The reaction O-H* + Hf(MeCp)2Me(OMe) → O-Hf(MeCp)2Me* + MeOH (Hf(MeCp)2Me(OMe) = methoxo(methyl)bis(methylcyclopentadienyl)hafnium) on a-InGaZnO4 with a surface OH coverage of 6.9 per nm² (1.16 nm² supercell, gas pressure 10 Pa) was studied in transition-state theory on optB88-vdW//r2SCAN+rVV10 (remark: r2SCAN+rVV10 missed its lab check on sticking probabilities; one patch of a glass that a learned potential made; the slab has a lower form; with estimated vibrations), where its Arrhenius E_a of the reaction from the adsorbed state at 250 °C equals 0.39 eV, its log10 of the rate constant from the adsorbed state in s⁻¹ at 250 °C equals 9.9, its log10(k_−1/s⁻¹) for the reverse step at 250 °C equals 5.8 and its decadic logarithm of the reaction probability per incident molecule at 250 °C equals 0.0. Within transition-state theory on r2SCAN+rVV10, the reaction O-H* + MoOCl4 → O-MoOCl3* + HCl on Si0.5Ge0.5(100) with OH on each dimer's Si and H on its Ge, on alternate sides of the row (1.22 nm² supercell, gas pressure 10 Pa) (remark: this method missed its lab check on sticking probabilities; an electron probably moves on adsorption; one random arrangement of the alloy) is found to have a lg(r_net / s⁻¹) per site, competing pathways excluded, T = 150 °C of 2.8, a lg(r_net / s⁻¹) per site, competing pathways excluded, T = 250 °C of 4.0, a lg(r_net / s⁻¹) per site, competing pathways excluded, T = 350 °C of 4.1 and a lg(r_net / s⁻¹) per site, competing pathways excluded, T = 450 °C of 4.1. Within transition-state theory on r2SCAN+rVV10, the reaction [C8H19O3P]* + Ru(tmm)(CO)3 → [C8H19O3P]Ru(tmm)(CO)2* + CO (Ru(tmm)(CO)3 = tricarbonyl(trimethylenemethane)ruthenium) at a full inhibitor layer of octylphosphonic acid (bound by OctPO3H2 → PC8H18O3* + ½ H2; 5.7 per nm²) on clean Ru(0001) surface (1.57 nm² supercell, gas pressure 10 Pa) (remark: not checked against measurements; a structure isn't fully relaxed; an inhibitor lifts off the surface, over an unknown barrier; from a constrained structure, not a true saddle; the final products' energy is unknown; with estimated vibrations) is found to have a lg(r_net / s⁻¹) per site, competing pathways excluded, T = 150 °C of -45.5, a lg(r_net / s⁻¹) per site, competing pathways excluded, T = 250 °C of -37.1 and a lg(r_net / s⁻¹) per site, competing pathways excluded, T = 350 °C of -31.3. Within transition-state theory on rev-vdW-DF2//r2SCAN+rVV10, the reaction HfCl4 → HfCl3* + Cl* at a full inhibitor layer of pyridine (bound by pyridine → C5H4N* + ½ H2; 5.2 per nm²) on bare cubic TaN(100), distorted (1.54 nm² cell, gas at 10 Pa) (remark: not checked against measurements; from a constrained structure, not a true saddle; the ideal slab's distortion is peculiar to this cell; the reference layer relaxed to a lower form; the top may be a constrained point on the way into the layer; with estimated vibrations) is found to have a log10(k_−1/s⁻¹) for the reverse step at 250 °C of 7.6. RuO4 adsorbed on β-Si3N4(0001) slab with surface densities of 6.0 nm⁻² for Cl and 6.0 nm⁻² for NH (surface cell area 1.50 nm²) was studied in HSE06-D3(BJ)//r2SCAN+rVV10 (remark: not checked against measurements), where its non-dissociative adsorption energy (negative if bound) equals -0.33 eV. The reaction Mo(CO)6 → Mo(CO)5* + CO at a full inhibitor layer of octylphosphonic acid (bound by OctPO3H2 → OctPO3H2*; 4.5 per nm²), less one molecule per cell, on a-Al2O3 with a surface OH coverage of 7.2 per nm² (surface cell area 1.11 nm²) was studied in HSE06-D3(BJ)//r2SCAN+rVV10 (remark: not checked against measurements; a higher saddle may lie on the way; an unconfirmed saddle; one patch of a glass that a learned potential made; the reference layer relaxed to a lower form; the slab has a lower form), where its transition-state energy referenced to the reactants at infinite separation equals 1.97 eV and its energy barrier with respect to the adsorbed state equals 2.59 eV. Bis(ethylcyclopentadienyl)ruthenium adsorbed on a full inhibitor layer of p-toluidine (bound by toluidine → C7H8N* + ½ H2; 5.6 per nm²) on bare TiN(100) (1.78 nm² cell) was studied in rev-vdW-DF2//r2SCAN+rVV10 (remark: not checked against measurements), where its non-dissociative adsorption energy (negative if bound) equals -0.51 eV. The reaction F* + MoO2Cl2 → MoO2FCl2* (bound by one of its O in the place of that F) on HfO2 (amorphous, 6.7 surface F per nm²) (surface cell area 1.19 nm²) was studied in optB88-vdW//r2SCAN+rVV10 (remark: r2SCAN+rVV10 missed its lab check on barriers; a lower path may exist; includes a rearrangement of the surface; one patch of a glass that a learned potential made; the slab has a lower form), where its energy barrier with respect to the adsorbed state equals 1.11 eV. The reaction O-H* + MoO2Cl2 → O-MoO2Cl* + HCl at a full inhibitor layer of trimethoxy(propyl)silane (bound by Si(nPr)(OMe)3 + H* → SiC5H13O2* + CH4O; 2.0 per nm²), less one molecule per cell, on amorphous WO3 with 4.1 OH per nm² (a model of tungsten's native oxide) (1.46 nm² cell, gas at 10 Pa) was studied in transition-state theory on optB88-vdW//r2SCAN+rVV10 (remark: not checked against measurements; one patch of a glass that a learned potential made; the separated products may be too high; with estimated vibrations), where its E_A (Arrhenius) for volatile product desorption at 400 °C equals 0.39 eV and its log10 k in s⁻¹ for the product desorption step at 400 °C equals 12.8. Within optB88-vdW//r2SCAN+rVV10, the reaction C2H3O2* + H2O → AcOH + OH* at a full inhibitor layer of acetic acid (bound by AcOH → C2H3O2* + ½ H2; 6.8 per nm²) on bare Co(0001) (1.47 nm² cell) (remark: r2SCAN+rVV10 missed its lab check on layers' densities and losses; from a constrained structure, not a true saddle) is found to have an energy barrier with respect to the adsorbed state of 0.55 eV and a transition-state energy referenced to the reactants at infinite separation of -0.04 eV. Within RPBE//r2SCAN+rVV10, the reaction MoO2Br2 → MoO2Br* + Br* on OH-terminated disordered RuO2 layer on Ru(0001) at 3.8 OH/nm², modelling native ruthenium oxide (surface cell area 1.57 nm²) (remark: r2SCAN+rVV10 missed its lab check on barriers; its electronic state is in doubt; one patch of a glass that a learned potential made; the saddle may be that of another motion) is found to have a transition-state energy referenced to the reactants at infinite separation of 0.75 eV. The initial uptake of (1-ethyl-1,4-cyclohexadiene)(ethylbenzene)ruthenium with no inhibitor on native oxide on Co (wurtzite CoO(0001), 5.7 bridging OH nm⁻²) versus amorphous SiO2 (4.1 OH nm⁻²) (under 10 Pa of precursor) was studied in transition-state theory on r2SCAN+rVV10 (no better than guessing on published processes) (remark: this method missed its lab check on sticking probabilities; first steps on ideal surfaces, not a film's selectivity; one patch of a glass that a learned potential made; the limits are for a further step that takes 1 s or no time; the reference surface relaxed to a lower form; the slab has a lower form; this approach missed its lab check on selectivity; uptake on SiO2 is rough; uptake on oxidised Co may be too low), where its lower limit of log10(uptake rate on oxidized Co / uptake rate on SiO2) at 150 °C equals -9.1, its lower limit of log10(uptake rate on oxidized Co / uptake rate on SiO2) at 250 °C equals -8.0, its lower limit of log10(uptake rate on oxidized Co / uptake rate on SiO2) at 350 °C equals -6.8, its upper limit of log10 of the uptake rate on oxidised Co over that on SiO2 at 150 °C equals -4.7, its upper limit of log10 of the uptake rate on oxidised Co over that on SiO2 at 250 °C equals -0.8 and its upper limit of log10 of the uptake rate on oxidised Co over that on SiO2 at 350 °C equals 0.8. Within transition-state theory on optB88-vdW//r2SCAN+rVV10, the reaction [C6H5O3P]H* + HfCl4 → [C6H5O3P]HfCl3* + HCl at a full inhibitor layer of phenylphosphonic acid (bound by PhPO3H2 → PC6H6O3* + ½ H2; 2.0 per nm²) on clean W(110) surface (1.48 nm² supercell, gas pressure 10 Pa) (remark: not checked against measurements; with estimated vibrations) is found to have a lg(r_net / s⁻¹) per site, competing pathways excluded, T = 150 °C of 4.1, a lg(r_net / s⁻¹) per site, competing pathways excluded, T = 250 °C of 4.0 and a lg(r_net / s⁻¹) per site, competing pathways excluded, T = 350 °C of 3.7. Within transition-state theory on optB88-vdW//r2SCAN+rVV10, the reaction Mo(CO)6 → MoC6O6(NH2)* (in which the surface's Si-N bond parts, with what it took from the surface in brackets) on α-cristobalite SiO2(101) with 4.9 NH2 per nm² (1.63 nm² cell, gas at 10 Pa) (remark: r2SCAN+rVV10 missed its lab check on sticking probabilities; the product can fall back, so it assumes a further step that takes 1 s; the slab has a lower form; the surface is metastable, as it has a lower form; with estimated vibrations) is found to have a lg(r_net / s⁻¹) per site, competing pathways excluded, T = 150 °C of -11.9, a lg(r_net / s⁻¹) per site, competing pathways excluded, T = 250 °C of -9.7, a lg(r_net / s⁻¹) per site, competing pathways excluded, T = 350 °C of -9.5 and a lg(r_net / s⁻¹) per site, competing pathways excluded, T = 450 °C of -10.0. Within transition-state theory on HSE06-D3(BJ)//r2SCAN+rVV10 (no better than guessing on published processes), the initial uptake of tetrakis(ethylmethylamido)hafnium with no inhibitor on Si(100)-(2×1) in which every dimer bears one OH and one H, with the OH lined up on the same side of the row, compared with amorphous SiO2 at 4.1 OH per nm² (under 10 Pa of precursor) (remark: r2SCAN+rVV10 missed its lab check on sticking probabilities; first steps on ideal surfaces, not a film's selectivity; one patch of a glass that a learned potential made; the slab has a lower form; this approach missed its lab check on selectivity; uptake on SiO2 may be too high; uptake on hydroxylated Si may be too high) is found to have a common logarithm of the uptake-rate ratio hydroxylated Si/SiO2 at 150 °C of 0.0, a common logarithm of the uptake-rate ratio hydroxylated Si/SiO2 at 250 °C of 0.0 and a common logarithm of the uptake-rate ratio hydroxylated Si/SiO2 at 350 °C of 0.0. The reaction O-H* + MoO2Cl2 → O-MoO2Cl* + HCl at a full inhibitor layer of ethanol (bound by EtOH + OH* → C2H5O* + H2O; 3.4 per nm²) on amorphous MoO3 slab with a surface OH density of 4.1 per nm², modeling the native oxide on molybdenum (1.46 nm² supercell, gas pressure 10 Pa) was studied in transition-state theory on HSE06-D3(BJ)//r2SCAN+rVV10 (remark: not checked against measurements; from a constrained structure, not a true saddle; one patch of a glass that a learned potential made; the separated products may be too high; with estimated vibrations), where its lg(r_net / s⁻¹) per site, competing pathways excluded, T = 250 °C equals -4.8, its lg(r_net / s⁻¹) per site, competing pathways excluded, T = 400 °C equals -4.0 and its lg(r_net / s⁻¹) per site, competing pathways excluded, T = 550 °C equals -3.4. The reaction Ru(acac)2(CO)* + H2 → RuH(acac)(CO)* + Hacac on amorphous TiO2 with 4.1 OH per nm², carrying the product of Ru(acac)2(CO)2 → Ru(acac)2(CO)* + CO (1.46 nm² supercell, gas pressure 10 Pa) was studied in transition-state theory on HSE06-D3(BJ)//r2SCAN+rVV10 (remark: not checked against measurements; one patch of a glass that a learned potential made), where its Arrhenius E_a of the reaction from the adsorbed state at 250 °C equals 0.83 eV, its log10 of the rate constant from the adsorbed state in s⁻¹ at 250 °C equals 2.0 and its decadic logarithm of the reaction probability per incident molecule at 250 °C equals -12.2. Within transition-state theory on HSE06-D3(BJ)//r2SCAN+rVV10, tricarbonyl(2,3-dimethylbutadiene)ruthenium adsorbed on Si(100)-(2×1), with one NH2 and one H on each dimer, and every NH2 on the same side of the row (1.18 nm² cell, gas at 10 Pa) (remark: not checked against measurements) is found to have a log10(θ) at adsorption-desorption equilibrium for the intact molecule, 250 °C, reactions ignored of -8.2. The reaction O-H* + Zr(NMe2)4 → O-Zr(NMe2)3* + HNMe2 (Zr(NMe2)4 = tetrakis(dimethylamido)zirconium) at a full inhibitor layer of aniline (bound by aniline + OH* → C6H6N* + H2O; 2.3 per nm²), less one molecule per cell, on monoclinic ZrO2(-111), hydroxylated (4.5 bridging OH per nm²) (surface cell area 1.33 nm²) was studied in ωB97M-V//r2SCAN+rVV10 (remark: not checked against measurements; other bonds change too), where its transition-state energy referenced to the reactants at infinite separation equals -2.37 eV, its energy barrier with respect to the adsorbed state equals 0.09 eV, its shift of the transition-state energy by the inhibitor, inhibited less uninhibited surface, each at its best site equals 0.34 eV, its reaction energy from the separated reactants to the adsorbed products equals -2.62 eV and its net reaction energy with reactants and products at infinite separation equals -2.57 eV. The reaction MoCl5 → MoCl4* + Cl* at a full inhibitor layer of benzenethiol (bound by PhSH → C6H5S* + ½ H2; 2.0 per nm²), less one molecule per cell, on clean Mo(110) surface (surface cell area 1.54 nm²) was studied in optB88-vdW//r2SCAN+rVV10 (remark: not checked against measurements; its electronic state is in doubt), where its energy barrier with respect to the adsorbed state equals 0.05 eV. The reaction Ru(EtCp)2 → C14H17Ru* + H* (by C-H scission; Ru(EtCp)2 = bis(ethylcyclopentadienyl)ruthenium) at a full inhibitor layer of butanethiol (bound by BuSH → C4H9S* + H*; 4.4 per nm²) on clean (010) surface of orthorhombic NiSi (Pnma, b < a and b < c) (surface cell area 1.13 nm²) was studied in r2SCAN+rVV10 (remark: not checked against measurements; a surface atom is drawn up, over an unknown barrier; from a constrained structure, not a true saddle; the slab has a lower form), where its transition-state energy referenced to the reactants at infinite separation equals 3.58 eV, its energy barrier with respect to the adsorbed state equals 4.41 eV and its shift of the transition-state energy by the inhibitor, inhibited less uninhibited surface, each at its best site equals 4.92 eV. The reaction MoO2Br* + H2 → MoHO2* + HBr on AlN(0001) surface (3/4 ML NH2 + 1/4 ML NH3 atop Al) bearing N-MoO2Br* formed from N-H* and MoO2Br2 with release of HBr (1.00 nm² supercell, gas pressure 10 Pa) was studied in transition-state theory on ωB97M-V//r2SCAN+rVV10 (remark: not checked against measurements; an unconfirmed saddle; the adsorbed by-product has given its proton to another atom; the polar slab has an unscreened field; the precursor's own reaction is doubtful; with estimated vibrations), where its lg(r_net / s⁻¹) per site, competing pathways excluded, T = 150 °C equals -15.8, its lg(r_net / s⁻¹) per site, competing pathways excluded, T = 250 °C equals -12.1, its lg(r_net / s⁻¹) per site, competing pathways excluded, T = 350 °C equals -9.5 and its lg(r_net / s⁻¹) per site, competing pathways excluded, T = 450 °C equals -7.6. Within transition-state theory on r2SCAN+rVV10, the reaction Ru(chd)(CO)3 → Ru(CO)3* + chd* (Ru(chd)(CO)3 = tricarbonyl(1,3-cyclohexadiene)ruthenium) at a full inhibitor layer of acetylacetone (enol) (bound by Hacac → C5H7O2* + ½ H2; 2.7 per nm²) on clean Cu(111) surface (1.48 nm² supercell, gas pressure 10 Pa) (remark: not checked against measurements; from a constrained structure, not a true saddle; the inhibitors move aside, over an unknown barrier; with estimated vibrations) is found to have an Arrhenius E_a of the reaction from the adsorbed state at 250 °C of 0.46 eV, a log10 A (s⁻¹), reaction from the adsorbed state, 250 °C of 14.1, a log10 of the rate constant from the adsorbed state in s⁻¹ at 250 °C of 9.6, a log10(k_−1/s⁻¹) for the reverse step at 250 °C of 4.3 and a log10 of the forward turnover frequency in s⁻¹ at 250 °C, neglecting the reverse reaction of -2.0. The reaction O-[C5H13O2Si]* + MoCl5 → O-MoCl4* + [C5H13O2Si]Cl at a full inhibitor layer of trimethoxy(propyl)silane (bound by Si(nPr)(OMe)3 + H* → SiC5H13O2* + CH4O; 1.6 per nm²), less one molecule per cell, on a-Ta2O5 with a surface OH coverage of 4.7 per nm² (surface cell area 1.27 nm²) was studied in optB88-vdW//r2SCAN+rVV10 (remark: not checked against measurements; a higher saddle may lie on the way; from a constrained structure, not a true saddle; one patch of a glass that a learned potential made; the slab has a lower form), where its transition-state energy referenced to the reactants at infinite separation equals 1.59 eV and its energy barrier with respect to the adsorbed state equals 3.02 eV. Within r2SCAN+rVV10, bis(ethylcyclopentadienyl)ruthenium adsorbed on a full inhibitor layer of aniline (bound by aniline → C6H6N* + ½ H2; 2.4 per nm²), less one molecule per cell, on clean Ta(110) surface (surface cell area 1.23 nm²) (remark: not checked against measurements) is found to have a non-dissociative adsorption energy (negative if bound) of -2.54 eV. The reaction O-H* + HfCp(NMe2)3 → O-Hf(C5H5)(NMe2)2* + HNMe2 (HfCp(NMe2)3 = (cyclopentadienyl)tris(dimethylamido)hafnium) on wurtzite-phase ZnO(0001) hydroxylated to a coverage of 5.6 bridge-bonded OH per nm² (surface cell area 1.08 nm²) was studied in rev-vdW-DF2//r2SCAN+rVV10 (remark: r2SCAN+rVV10 missed its lab check on barriers; a lower path may exist; a lower, reacted state exists; includes a rearrangement of the surface; other bonds change too; the adsorbed molecule has a nearly broken bond; the polar slab has an unscreened field), where its energy barrier with respect to the adsorbed state equals 0.10 eV. MoOCl4 adsorbed on bare TiC(100) (1.21 nm² cell) was studied in r2SCAN+rVV10 (remark: not checked against measurements), where its non-dissociative adsorption energy (negative if bound) equals -3.86 eV. The reaction [C4H9S]* + MoCl5 → Cl* + [C4H9S]MoCl4 at a full inhibitor layer of butanethiol (bound by BuSH + OH* → C4H9S* + H2O; 5.8 per nm²), less one molecule per cell, on (0001) facet of hexagonal La2O3 bearing 10.0 hydroxyl (OH) groups per square nanometer (surface cell area 1.20 nm²) was studied in r2SCAN+rVV10 (remark: not checked against measurements; in the adsorbed product the ligand only bridges to the surface; other bonds change too; the slab has a lower form; the surface has many forms, and lower ones may exist), where its reaction energy from the separated reactants to the adsorbed products equals -1.29 eV. The reaction HfCl4 → HfCl3* + Cl* at a full inhibitor layer of pyridine (bound by pyridine → C5H4N* + ½ H2; 4.2 per nm²) on clean Pt(111) surface (surface cell area 1.67 nm²) was studied in r2SCAN+rVV10 (remark: the inhibitors move aside, over an unknown barrier), where its Bader partial charge on the reacting Pt atom in the transition-state structure equals -0.06 e, its Bader partial charge on the reacting Hf atom in the transition-state structure equals 2.32 e and its Bader partial charge on the reacting Cl atom in the transition-state structure equals -0.41 e. Within HSE06-D3(BJ)//r2SCAN+rVV10, the reaction MoOCl3* + H2 → MoHCl3(OH)* on Cu2O(100) with 5.6 bridging OH/nm² standing in for copper's native oxide, carrying the product of the reaction O-H* + MoOCl4 → O-MoOCl3* + HCl (surface cell area 1.43 nm²) (remark: not checked against measurements; its electronic state is in doubt; the precursor's own reaction is doubtful) is found to have an energy barrier with respect to the adsorbed state of 1.76 eV, a transition-state energy referenced to the reactants at infinite separation of 1.64 eV and a reaction energy from the separated reactants to the adsorbed products of 0.67 eV.